Calculated properties

At the BEEF-vdW level, the point defect Sb_Si (4-fold site) in Zr₂NiSi₂ in C2/m (1 of 12 replaced) shows a density of states within about 0.4 eV of the Fermi level of 0.558 states/eV per atom. According to r²SCAN+D3(BJ)-ATM, W substituting for Al (4-fold site) in θ-Al2O3 in C2/m (1 in 12) has a net spin moment of the cell of 3 μB and a largest spin moment on one atom of 1.501 μB. According to hybrid DFT (HSE06), the point defect Cr_W in WTi₂SiC₄ in P3m1 (1 of 4 replaced) has a net spin moment of the cell of 2.009 μB and a largest spin moment on one atom of 2.213 μB. According to vdW-DF2, the point defect S_Br in CsScCdBr₆ in P312 (1 of 18 replaced) has a net spin moment of the cell of 1.001 μB and a largest spin moment on one atom of 0.491 μB.